Calculated properties

formula, space group, method, result
Ba₂Si₂Te, "I-42d, no. 122", r2SCAN+rVV10, density 3.89 g/cm³; formation energy with respect to competing phases 193 meV per atom; cohesive energy of the solid 4.24 eV/atom
CsY₁₄Ni₇Si₇Cl₁₄, "P-6, no. 174", r2SCAN+rVV10, density 3.53 g/cm³; formation energy with respect to competing phases -40 meV per atom; cohesive energy of the solid 5.14 eV/atom; N(E_F) 0.39 per eV per atom